Compound  Theory  Remark  Enthalpy of reaction at 298 K [kJ/mol]
the gas-phase protolysis NbF5 + HN(CH3)2 → Nb(N(CH3)2)F4 + HF  r2SCAN-D4//ωB97X-D3(BJ)  the same calculation in ωB97M-V missed its lab check on transition metals' reaction enthalpies  46.9